r²SCAN on r²SCAN+rVV10 geometries gives intact adsorbed GaMe2(OiPr) on α-cristobalite SiO2(101) surface with 4.9 single silanol groups per nm² (coverage 0.61 per nm²) a ΔVL on adsorption with respect to the adsorbate-free substrate of -0.39 eV.

r²SCAN on r²SCAN+rVV10 geometries predicts that reacted H2Se (split into HSe (on Zr) and H (on O)) on surface-hydroxylated m-ZrO2(-111) (4.5 OH_br/nm²) (coverage 0.75 per nm²) (remark: other products may be lower) has a ΔVL on adsorption with respect to the adsorbate-free substrate of 0.29 eV.

r²SCAN on r²SCAN+rVV10 geometries predicts that intact adsorbed Hf(NMe2)4 on fluorinated monoclinic HfO2(001) surface with 7.6 bridging F atoms per nm² (coverage 0.95 per nm²) (remark: one of several forms of this termination; the surface is metastable, as it has a lower form) has a ΔVL on adsorption with respect to the adsorbate-free substrate of -1.17 eV.